{"compound": "polar orthorhombic hafnium(IV) oxide", "space_group": "Pca21", "system": "Ti_Hf, charge -2, spin 1, about C1 symmetry, nucleus: Hf with 7 O at 2.06 to 2.22 Å, 3.45 Å from the atom with the most spin", "method": "DD-PBE0 on HSE06 geometries", "remark": "hardly checked against measurements for such a metal; the electron may be partly the host's own; the isotropic part lacks core polarization", "isotropic ¹⁷⁷Hf hyperfine coupling a [MHz]": 4.01, "axial ¹⁷⁷Hf hyperfine coupling b (A∥ = a + 2b) [MHz]": -0.15}